First-principles data

| compound | space group | system | theory | remark | result |
|---|---|---|---|---|---|
| LiCa7Ge3H3 | Pnma | - | r2SCAN with HSE06 band edges | - | Fermi-level limit for hole doping measured upward from the top of the valence band -0.05 eV; E<sub>C</sub> − E<sub>F</sub> at the n-type dopability limit 0.04 eV |
| monoclinic HfO<sub>2</sub> | No. 14 | S<sub>O</sub>-C<sub>O</sub> | hybrid DFT (HSE06) | a level of C_O–S_O may be missing | E<sub>bind</sub> (energy released on pairing) for C<sub>O</sub><sup>+2</sup> + S<sub>O</sub><sup>0</sup> -> (C<sub>O</sub>–S<sub>O</sub>)<sup>+2</sup> 1.89 eV; E<sub>bind</sub> (energy released on pairing) for C<sub>O</sub><sup>+1</sup> + S<sub>O</sub><sup>0</sup> -> (C<sub>O</sub>–S<sub>O</sub>)<sup>+1</sup> 2.04 eV; E<sub>bind</sub> (energy released on pairing) for C<sub>O</sub><sup>0</sup> + S<sub>O</sub><sup>0</sup> -> (C<sub>O</sub>–S<sub>O</sub>)<sup>0</sup> 2.08 eV; E<sub>bind</sub> (energy released on pairing) for C<sub>O</sub><sup>-2</sup> + S<sub>O</sub><sup>0</sup> -> (C<sub>O</sub>–S<sub>O</sub>)<sup>-2</sup> 0.25 eV |
| WN2 | Fd-3m | (311) surface, ending in half a plane of N over W, from the bulk band edges | hybrid DFT (HSE06) | - | electron affinity (EA) 4.48 eV |
| LaAuGa | Imm2 | (101) surface, ending in La over La and 2 Ga and, on the other side, ending in 2 Au over 2 Ga | DFT (r2SCAN) | - | average surface energy of the two slab faces 1.34 J m⁻²; directionally averaged mean tensile surface stress f -0.4 N/m |
| Ni<sub>0.75</sub>Fe<sub>0.25</sub>TiO<sub>3</sub> | No. 148 | substitutionally disordered alloy | r2SCAN+U | - | mixing energy 1.9 meV atom⁻¹; regular-solution coefficient of the mixing energy 0.052 eV per shared site; crystallographic density D<sub>x</sub> 4.99 g/cm3; deviation from Vegard's law, (V − V<sub>Vegard</sub>)/V<sub>Vegard</sub> 0.0 % |
| Ba2TiGe2O8 | P4bm | (110) surface, ending in Ba over 2 O, from the bulk band edges | DFT (r2SCAN) | - | E<sub>vac</sub> − E<sub>VBM</sub> 5.56 eV |
| Cs<sub>3</sub>AsSe<sub>4</sub>(011) surface | No. 62 | top layer a half layer of Se, then Se, from the bulk band edges | r2SCAN+rVV10 | - | electron affinity (EA) 3.32 eV |
| 2H-WS<sub>2</sub> | No. 194 | S<sub>i</sub>, under the most favorable growth conditions for the defect | r2SCAN+rVV10 with HSE06 band edges | further charges may be stable | formation energy (E<sub>F</sub> = E<sub>g</sub>/2) 3.26 eV |